{"formula": "an O vacancy near the interface of SiO2 on 4H-SiC(11-20)", "case": "1.7 Å into the amorphous SiO2 from interface 2, at a site bonded to 2 Si", "xc": "HISS", "remark": "one site in one model; one charge is only metastable; the carrier is trapped on other atoms nearby; the defect moves or rebonds away from this site; the same calculation in HSE06 missed its lab check", "E(-1/-2) − E_V in terms of the 4H-SiC valence band edge [eV]": 4.25}